{"compound": "c-silicon", "system": "substitutional Au atom next to interstitial C, charge 0, spin 3/2, about Cs symmetry, nucleus: Si with 4 Si at 2.32 to 2.36 Å, 3.39 Å from the atom with the most spin, mean of 2 alike", "method": "PBEsol on HSE06 geometries", "remark": "a state with opposed spins is lower; the ground state is unsure; not a gapped ground state in this method; the isotropic part lacks core polarization", "isotropic ²⁹Si hyperfine coupling a [MHz]": -12.7, "axial ²⁹Si hyperfine coupling b (A∥ = a + 2b) [MHz]": -2.81}